Calculated properties

When Ca2Ni4SnAs3 (No. 115) is calculated with r²SCAN, the DOS at EF with SOC is 0.58 per eV per atom. We ran r²SCAN on NaCu4Sb2 (No. 166) and found that its DOS at EF with SOC is 0.24 per eV per atom. We ran r²SCAN on SrAu3Zn (No. 107) and found that its DOS at EF with SOC is 0.40 per eV per atom. When Au3Sb2 (No. 72) is calculated with r²SCAN, the DOS at EF with SOC is 0.42 per eV per atom. We ran r²SCAN+rVV10 on KNp2I6 (No. 162) and found that its DOS at EF with SOC is 0.72 per eV per atom. When RuSn (No. 221) is calculated with r²SCAN, the DOS at EF with SOC is 0.17 per eV per atom. We ran r²SCAN on Ba5IrAg (No. 15) and found that its DOS at EF with SOC is 0.62 per eV per atom. We ran r²SCAN on V2Pd3Au2 (No. 2) and found that its DOS at EF with SOC is 0.71 per eV per atom. We ran r²SCAN on MnCuAu (No. 107) and found that its DOS at EF with SOC is 0.27 per eV per atom. We ran r²SCAN on USbAs (No. 129) and found that its DOS at EF with SOC is 0.34 per eV per atom. We ran r²SCAN on HfCoSn (No. 216) and found that its DOS at EF with SOC is 1.24 per eV per atom. When BaCa2LaAu4 (No. 166) is calculated with r²SCAN, the DOS at EF with SOC is 0.63 per eV per atom. We ran r²SCAN on Y16Mg3Ir4Al (R3m) and found that its DOS at EF with SOC is 0.85 per eV per atom and its cohesive energy with SOC is 4.62 eV/atom. When Hf2VSe6 (C2/m) is calculated with r²SCAN+rVV10, the DOS at EF with SOC is 0.37 per eV per atom. We ran r²SCAN+rVV10 on K2Pd2USe4 (No. 12) and found that its DOS at EF with SOC is 0.33 per eV per atom. We ran r²SCAN on Ag2ZnSn (No. 123) and found that its DOS at EF with SOC is 0.30 per eV per atom.